DFT results

Crystal	Case	Theory	Remark	Integrated s spin density within the atom's PAW sphere [electrons]	on-site p spin magnetisation within the PAW radius [electrons]	d spin density integrated over the atom's PAW sphere [electrons]
amorphous indium zinc oxide with an atomic In:Zn ratio of 1:3	Zn atom (neighbours O at 1.87, 1.94, 2.00 and 2.10 Å; nearest metal Zn at 2.83 Å; 3.14 Å from the defect) at interstitial H (charge 0; as H on metal; nearest metals Zn at 1.7 Å, Zn at 2.0 Å, Zn at 2.0 Å, Zn at 2.7 Å and Zn at 3.1 Å)	LAK on r2SCAN geometries	a learned potential made the glass; the structure isn't a minimum in HSE06; this form is never the stable one in HSE06	-0.002	-0.002	0.004
a-InGaZnO4 obtained at a quenching rate of 270 K ps⁻¹	In atom (neighbours O at 2.06, 2.09 and 2.19 Å; nearest metal In at 3.02 Å; 2.47 Å from the defect) with the most spin in its sphere at an O vacancy holding one H (charge 0; as H on metal; the missing O was bonded to 2 In and 2 Zn; nearest metals Zn at 1.9 Å, In at 2.0 Å, In at 2.5 Å, Zn at 2.8 Å and In at 3.5 Å)	HSE06 on r2SCAN geometries	a learned potential made the glass; this form is never the stable one in HSE06	0.166	0.101	0.007